## N replacing O near the interface of an amorphous HfO$_{2}$ layer on amorphous InGaZn$_{4}$O$_{7}$, mixed Hf/In/Zn coordination (1/1/2), 0.8 Å inside a-InGaZn$_{4}$O$_{7}$ from interface 2
HISS results
remark: one site in one model; a metastable level in HSE06; the glass itself may hold the carrier; includes a wider rearrangement of the stack; the same calculation in HSE06 missed its lab check
trap energy E$_{T}$ − E$_{V}$ for the +1/0 transition, with respect to the a-InGaZn$_{4}$O$_{7}$ valence band: 2.80 eV